First-principles data

With r²SCAN, we obtain for NiP₂ (Pbca, no. 61) a G-modulus of 114 GPa and a Young's modulus of 276 GPa.

Calculations on Sc24GeTe12S23 (Pmm2) with HSEsol (remark: the magnetic order is undecided) yield a net spin moment of 0.03 μ_B/atom.

With r²SCAN, we obtain for Sr8Bi3SbO18 (P-1) a G-modulus of 52 GPa and a Young's modulus of 135 GPa.

Calculations on BaSe₃S₄ (P3, no. 143) with r2SCAN+rVV10 yield an average surface energy γ_avg of the Wulff particle of 0.20 J/m2, a flatness of the equilibrium crystal habit of 1 and a formation energy at a particle size of 5 nm of -0.540 eV per atom.